r2SCAN+rVV10 gives HgVO3 [P-1, #2] a bulk modulus B0 of 52 GPa. DFT-r2SCAN predicts that LuCuBeP2 [P-3m1] (no spin) has a bulk modulus B0 of 103 GPa. When KI (Pm-3m) is measured, the bulk modulus is 10.1 GPa (CsCl structure, high-pressure phase, equation-of-state fit extrapolated to zero pressure, high-pressure X-ray diffraction). r2SCAN+rVV10 predicts that CsCl-type KI has a bulk modulus B0 of 17 GPa. DFT-r2SCAN predicts that LiPdPtZn [F-43m, #216] has a bulk modulus B0 of 143 GPa.